Computed values

Formula  System  Theory  Remark  Relative site energy versus the average O site (q = +2) [eV]
oxygen vacancy in amorphous InGaZnO4 (cooling rate 270 K/ps)  O site avg., first neighbours = 1 In + 1 Ga + 1 Zn  DFT (r2SCAN)  a learned potential made the glass; not checked against measurements  0.02